crystal; case; functional; remark; interatomic distance between bonded O and Si atoms [Å]; distance from surface O to the bonded Ru atom of the adsorbate [Å]; H-to-acceptor distance in the hydrogen bond received from oxygen [Å]
hydroxylated α-cristobalite SiO₂(101) (single silanols, 4.9 OH/nm²); "surface O atom (bonded to Si, and to Ru of the adsorbate; accepting an H bond from O; 0.4 Å below the adsorbate-free surface's top heavy atom) beside the adsorbed product of the step O-H* + RuCpEt(CO)2 → O-Ru(C5H5)(CO)2* + C2H6, surface coverage 0.61 nm⁻²"; r2SCAN+rVV10; the product may have lower forms; 1.60; 2.08; 2.03